Simulation summary

According to r2SCAN, alpha-MnTe (space group P63/mmc) has a net spin moment of 0.00 μB/atom.

According to PBEsol, Cr4SiB4 (space group Immm) has an E$_{f}$ of -0.53 eV atom⁻¹.